DFT results

[ωB97X-D3(BJ)] gaseous SiOF2⁺, doublet, cation of: difluorooxosilicon: Hirshfeld charge on the Si atom = 1.09 e, Hirshfeld charge on the O atom = 0.01 e, Hirshfeld charge on each F atom = -0.05 e, Hirshfeld spin population on the Si atom = 0.06, Hirshfeld spin population on the O atom = 0.91, Hirshfeld spin population on each F atom = 0.01
[HSE06 ΔSCF on r²SCAN+rVV10 geometries] clean anatase-TiO₂(101) slab, Si atom (in C3H9Si; bonded to 3 C, and to O of the surface) of reacted SiMe3Cl (split into C3H9Si (on O) and Cl (on Ti)), adsorption density 0.86 nm⁻² (remark: its lab check passed, but had no case like this; other products may be lower): core-level Si 2p3/2 binding energy (from the vacuum level of the adsorbate-free surface, calibrated to one measured line) = 106.35 eV
[r²SCAN with semicore states] amorphous multicomponent oxide with In, Ga and Zn cations in a mole ratio of 3:1:2, In atom (bonded to 6 O at 2.09 to 2.32 Å), pristine, quenched model 5 (remark: such values missed their lab check, which had only other elements; a learned potential made the glass): quadrupole coupling C_Q of ¹¹⁵In = -272 MHz
[optB88-vdW//rev-vdW-DF2] O–P bond scission in PO* to give O* and P* on CsCl-structured RuSi(110) with mixed Ru/Si termination (remark: not checked against measurements): reaction energy (each species adsorbed separately) = 0.03 eV
[r²SCAN+rVV10 on rescaled rev-vdW-DF2 geometries] substitutional Ga at the Ti site 1.3 Å below the Al-terminated Al₃Ti(110) surface, Ga does not stay on-site when relaxed (remark: the same calculation in rev-vdW-DF2 missed its lab check on pure metals): substitution energy (Ga taken from gaseous GaH3 minus 3/2 H2, Ti returned to solid Ti) = 0.42 eV, segregation energy (from the like site 4.0 Å deep, negative if this site is favored) = -0.10 eV
[r²SCAN on HSE06 geometries] alpha-quartz SiO2 [P3221], interstitial O, charge -1, spin 1/2, about C1 symmetry, nucleus: O with 2 Si at 1.70 to 1.82 Å, part of the defect and with the most spin (remark: the sign means little, as η is near 1): quadrupole coupling eQVzz/h of ¹⁷O = -7.37 MHz
[harmonic transition-state theory on r²SCAN+rVV10//rev-vdW-DF2] reaction HCl* → Cl* + H* on Si-terminated C54-TiSi2(111) precovered with 8.8 Si per nm², periodic surface cell of 1.36 square nanometres (remark: the same calculation in rev-vdW-DF2 missed its lab check on clean surfaces' barriers): log10 of the forward rate constant in s⁻¹ (200 °C) = 8.6, log10 of the forward rate constant in s⁻¹ (300 °C) = 9.2, log10 of the forward rate constant in s⁻¹ (400 °C) = 9.6, log10 of the backward rate constant in s⁻¹ (300 °C, per site at unit coverages) = 0.3, log10 of the reaction probability per collision from the gas (300 °C) = -3.0
[ωB97X-D3(BJ)] the gas-phase reaction CH3C(O)OH + Si(NH2)4 → NH3 + Si(NH2)3(OC(O)(CH3)), second reactant: a molecular model of an amino group; surface modeled: silicon nitride: activation entropy at 298 K and 1 bar (from separated reactants, singlet path) = -169.0 J/(mol K), zero-point contribution to the activation enthalpy (from separated reactants, singlet path) = 2.8 kJ/mol
[r²SCAN+rVV10//rev-vdW-DF2] cyclo[CCHCH(O)CHCHCH]_ad → CHCCHCHCHCHO_ad on the (0001) surface of Ru (remark: the same calculation in rev-vdW-DF2 missed its lab check): activation barrier from the adsorbed reactant = 0.89 eV
[r²SCAN+rVV10] hexafluorobutadiene adsorbed on Si(100)-(2×1), with one NH2 and one H on each dimer, and every NH2 on the same side of the row, molecular adsorption, coverage 0.85 nm⁻² (remark: not checked against measurements; at best metastable, as a reacted form is lower in r2SCAN+rVV10): adsorption energy (negative if bound) = -0.43 eV
[DFT (r2SCAN)] am-InGaZnO₄, Zn atom (bonded to 5 O; to 4 O without the defect; 2.74 Å from the defect) at interstitial H (charge -1; as a hydroxyl; nearest metals Ga at 2.5 Å, Zn at 2.7 Å, In at 3.0 Å, In at 3.2 Å and Zn at 3.6 Å) (remark: not checked against measurements; a learned potential made the glass; metals trap two of the electrons, and in HSE06 such forms are almost never as stable as charge +1; includes a lasting rearrangement of the glass; without the cell's charged background, about 0.2 eV higher per unit of positive charge; with the core hole its sign may differ): initial-state Zn 1s binding-energy shift (relative to its element's mean in the defect-free film) = -0.53 eV, initial-state Zn 1s binding-energy shift (relative to the same atom without the defect) = -0.31 eV
[ωB97X-D3(BJ)] gaseous TiCl⁻, triplet, anion of: titanium monochloride: zero-point energy = 0.019 eV, harmonic wavenumber = 310 cm-1